We ran HSE06 on r²SCAN geometries on a Ga atom (bonded to 4 O at 1.83 to 1.91 Å) (the lower in coupling of 2 such) in reduced-density amorphous InGaZnO$_4$ (ρ = 5.24 g cm⁻³) (defect-free, quenched sample 7) (remark: such values missed their lab check; a learned potential made the glass) and found that its C_Q(⁷¹Ga) is -16.1 MHz.